[WC] HfVSi2O7 (C2), under an applied pressure of 1.5 GPa: net magnetic moment μ = 0.27 μB per atom